First-principles data

r2SCAN + SOC gives electrons as charge carriers in Ba₂WO₅ in Pnma, no. 62 a S (300 K, doping 1e+18 cm⁻³) of -675 μV K⁻¹, a S (300 K, doping 1e+19 cm⁻³) of -476 μV K⁻¹, a S (300 K, doping 1e+20 cm⁻³) of -278 μV K⁻¹ and a S (300 K, doping 1e+21 cm⁻³) of -82 μV K⁻¹.

HSE06 + SOC predicts that electrons as charge carriers in CuC₂NH₂Br in P1̄, no. 2 has a S (300 K, doping 1e+18 cm⁻³) of -681 μV K⁻¹, a S (300 K, doping 1e+19 cm⁻³) of -483 μV K⁻¹, a S (300 K, doping 1e+20 cm⁻³) of -285 μV K⁻¹ and a S (300 K, doping 1e+21 cm⁻³) of -92 μV K⁻¹.

r2SCAN + SOC gives holes in Y(SeO3)F in P21/c a S (300 K, doping 1e+18 cm⁻³) of 736 μV K⁻¹, a S (300 K, doping 1e+19 cm⁻³) of 537 μV K⁻¹, a S (300 K, doping 1e+20 cm⁻³) of 340 μV K⁻¹ and a S (300 K, doping 1e+21 cm⁻³) of 147 μV K⁻¹.

r2SCAN + SOC predicts that electrons as charge carriers in CaTiGeO₅ in C2/c, no. 15 has a S (300 K, doping 1e+18 cm⁻³) of -529 μV K⁻¹, a S (300 K, doping 1e+19 cm⁻³) of -333 μV K⁻¹, a S (300 K, doping 1e+20 cm⁻³) of -158 μV K⁻¹ and a S (300 K, doping 1e+21 cm⁻³) of -72 μV K⁻¹.

HSE06 + SOC predicts that electrons as charge carriers in cubic cuprous nitride has a S (300 K, doping 1e+18 cm⁻³) of -450 μV K⁻¹, a S (300 K, doping 1e+19 cm⁻³) of -256 μV K⁻¹, a S (300 K, doping 1e+20 cm⁻³) of -94 μV K⁻¹ and a S (300 K, doping 1e+21 cm⁻³) of -22 μV K⁻¹.

r2SCAN + SOC gives valence-band holes in Li₂Nb₄O₁₁ in C2/m, no. 12 (remark: The holes are so heavy that they may hop rather than move in bands, which the calculation assumes) a S (300 K, doping 1e+18 cm⁻³) of 761 μV K⁻¹, a S (300 K, doping 1e+19 cm⁻³) of 563 μV K⁻¹, a S (300 K, doping 1e+20 cm⁻³) of 365 μV K⁻¹ and a S (300 K, doping 1e+21 cm⁻³) of 171 μV K⁻¹.

HSE06 + SOC gives holes in Sc2(CN2)3 in R-3c a S (300 K, doping 1e+18 cm⁻³) of 782 μV K⁻¹, a S (300 K, doping 1e+19 cm⁻³) of 584 μV K⁻¹, a S (300 K, doping 1e+20 cm⁻³) of 385 μV K⁻¹ and a S (300 K, doping 1e+21 cm⁻³) of 188 μV K⁻¹.

r2SCAN + SOC predicts that electrons as charge carriers in AgBiMo₂O₈ in I4̄, no. 82 has a S (300 K, doping 1e+18 cm⁻³) of -616 μV K⁻¹, a S (300 K, doping 1e+19 cm⁻³) of -418 μV K⁻¹, a S (300 K, doping 1e+20 cm⁻³) of -228 μV K⁻¹ and a S (300 K, doping 1e+21 cm⁻³) of -82 μV K⁻¹.

r2SCAN + SOC predicts that valence-band holes in barium copper sulfide fluoride in P4/nmm, no. 129 has a S (300 K, doping 1e+18 cm⁻³) of 646 μV K⁻¹, a S (300 K, doping 1e+19 cm⁻³) of 448 μV K⁻¹, a S (300 K, doping 1e+20 cm⁻³) of 252 μV K⁻¹ and a S (300 K, doping 1e+21 cm⁻³) of 71 μV K⁻¹.

HSE06 + SOC predicts that valence-band holes in La₃ReO₈ in Cmcm, no. 63 has a S (300 K, doping 1e+18 cm⁻³) of 738 μV K⁻¹, a S (300 K, doping 1e+19 cm⁻³) of 539 μV K⁻¹, a S (300 K, doping 1e+20 cm⁻³) of 341 μV K⁻¹ and a S (300 K, doping 1e+21 cm⁻³) of 146 μV K⁻¹.

r2SCAN + SOC predicts that electrons as charge carriers in LiErGe in P6̄2m, no. 189 (remark: The undoped crystal's own electrons and holes change the coefficient by 10 μV/K or more up to 10²⁰ per cm³ at 300 K, up to 10²⁰ at 600 K and up to 10²⁰ at 900 K, and the second set's often at heavier doping and lower temperature too. Those values hang on the overlap, and on giving electrons and holes the same relaxation time. r2SCAN can close a real gap. In the DFT code and without spin-orbit coupling, HSE06 gives these bands no gap) has a S (300 K, doping 1e+18 cm⁻³) of -34 μV K⁻¹, a S (300 K, doping 1e+19 cm⁻³) of -37 μV K⁻¹, a S (300 K, doping 1e+20 cm⁻³) of -44 μV K⁻¹ and a S (300 K, doping 1e+21 cm⁻³) of -15 μV K⁻¹.

r2SCAN + SOC gives valence-band holes in ZrSnO₄ in Cmmm, no. 65 a S (300 K, doping 1e+18 cm⁻³) of 567 μV K⁻¹, a S (300 K, doping 1e+19 cm⁻³) of 370 μV K⁻¹, a S (300 K, doping 1e+20 cm⁻³) of 183 μV K⁻¹ and a S (300 K, doping 1e+21 cm⁻³) of 56 μV K⁻¹.

r2SCAN + SOC predicts that valence-band holes in BaLaCuSeS₂ in Cmcm, no. 63 has a S (300 K, doping 1e+18 cm⁻³) of 542 μV K⁻¹, a S (300 K, doping 1e+19 cm⁻³) of 348 μV K⁻¹, a S (300 K, doping 1e+20 cm⁻³) of 182 μV K⁻¹ and a S (300 K, doping 1e+21 cm⁻³) of 84 μV K⁻¹.

r2SCAN + SOC gives electrons as charge carriers in SrMg₂N₂ in P3̄m1, no. 164 a S (300 K, doping 1e+18 cm⁻³) of -487 μV K⁻¹, a S (300 K, doping 1e+19 cm⁻³) of -304 μV K⁻¹, a S (300 K, doping 1e+20 cm⁻³) of -150 μV K⁻¹ and a S (300 K, doping 1e+21 cm⁻³) of -45 μV K⁻¹.

r2SCAN + SOC predicts that holes in TiSiO4 in F-43m has a S (300 K, doping 1e+18 cm⁻³) of 762 μV K⁻¹, a S (300 K, doping 1e+19 cm⁻³) of 564 μV K⁻¹, a S (300 K, doping 1e+20 cm⁻³) of 365 μV K⁻¹ and a S (300 K, doping 1e+21 cm⁻³) of 168 μV K⁻¹.

r2SCAN + SOC predicts that valence-band holes in Pb₂(SeO₄)F₂ in C2/c, no. 15 has a S (300 K, doping 1e+18 cm⁻³) of 598 μV K⁻¹, a S (300 K, doping 1e+19 cm⁻³) of 400 μV K⁻¹, a S (300 K, doping 1e+20 cm⁻³) of 202 μV K⁻¹ and a S (300 K, doping 1e+21 cm⁻³) of 41 μV K⁻¹.

HSE predicts that valence-band holes in praseodymium oxide bromide in P4/nmm, no. 129 has a S (300 K, doping 1e+18 cm⁻³) of 728 μV K⁻¹, a S (300 K, doping 1e+19 cm⁻³) of 530 μV K⁻¹, a S (300 K, doping 1e+20 cm⁻³) of 332 μV K⁻¹ and a S (300 K, doping 1e+21 cm⁻³) of 136 μV K⁻¹.

r2SCAN + SOC predicts that electrons as charge carriers in shortite Na₂Ca₂(CO₃)₃ has a S (300 K, doping 1e+18 cm⁻³) of -456 μV K⁻¹, a S (300 K, doping 1e+19 cm⁻³) of -261 μV K⁻¹, a S (300 K, doping 1e+20 cm⁻³) of -97 μV K⁻¹ and a S (300 K, doping 1e+21 cm⁻³) of -20 μV K⁻¹.

HSE06 + SOC predicts that valence-band holes in mercury(II) sulfate in Pmn2₁, no. 31 has a S (300 K, doping 1e+18 cm⁻³) of 696 μV K⁻¹, a S (300 K, doping 1e+19 cm⁻³) of 498 μV K⁻¹, a S (300 K, doping 1e+20 cm⁻³) of 302 μV K⁻¹ and a S (300 K, doping 1e+21 cm⁻³) of 122 μV K⁻¹.

r2SCAN + SOC predicts that electrons in Ag2HgSnTe3S in Cm (remark: The undoped crystal's own electrons and holes change the coefficient by 10 μV/K or more up to 10¹⁸ per cm³ at 300 K, up to 10¹⁹ at 600 K and up to 10¹⁹ at 900 K, and the second set's often at heavier doping and lower temperature too. Those values hang on the gap, and on giving electrons and holes the same relaxation time. r2SCAN usually makes a gap too narrow. HSE06 gives these bands a gap of 0.43 eV) has a S (300 K, doping 1e+18 cm⁻³) of -246 μV K⁻¹, a S (300 K, doping 1e+19 cm⁻³) of -126 μV K⁻¹ and a S (300 K, doping 1e+20 cm⁻³) of -56 μV K⁻¹.

r2SCAN + SOC gives valence-band holes in ordered In₀.₅Al₀.₅P in P4̄m2, no. 115 a S (300 K, doping 1e+18 cm⁻³) of 488 μV K⁻¹, a S (300 K, doping 1e+19 cm⁻³) of 297 μV K⁻¹, a S (300 K, doping 1e+20 cm⁻³) of 133 μV K⁻¹ and a S (300 K, doping 1e+21 cm⁻³) of 52 μV K⁻¹.

HSE06 + SOC predicts that electrons as charge carriers in Ag₂BeSnSe₄ in I4̄2m, no. 121 has a S (300 K, doping 1e+18 cm⁻³) of -244 μV K⁻¹, a S (300 K, doping 1e+19 cm⁻³) of -90 μV K⁻¹ and a S (300 K, doping 1e+20 cm⁻³) of -58 μV K⁻¹.

r2SCAN + SOC predicts that electrons as charge carriers in KSnSb in P6₃mc, no. 186 (remark: The undoped crystal's own electrons and holes change the coefficient by 10 μV/K or more up to 10¹⁸ per cm³ at 600 K and up to 10¹⁹ at 900 K, and the second set's often at heavier doping and lower temperature too. Those values hang on the gap, and on giving electrons and holes the same relaxation time. r2SCAN usually makes a gap too narrow. HSE06 gives these bands a gap of 0.64 eV) has a S (300 K, doping 1e+18 cm⁻³) of -496 μV K⁻¹, a S (300 K, doping 1e+19 cm⁻³) of -301 μV K⁻¹, a S (300 K, doping 1e+20 cm⁻³) of -128 μV K⁻¹ and a S (300 K, doping 1e+21 cm⁻³) of -36 μV K⁻¹.

HSE06 + SOC predicts that valence-band holes in Ba₂ZnHfS₅ in Cmc2₁, no. 36 has a S (300 K, doping 1e+18 cm⁻³) of 537 μV K⁻¹, a S (300 K, doping 1e+19 cm⁻³) of 344 μV K⁻¹, a S (300 K, doping 1e+20 cm⁻³) of 180 μV K⁻¹ and a S (300 K, doping 1e+21 cm⁻³) of 56 μV K⁻¹.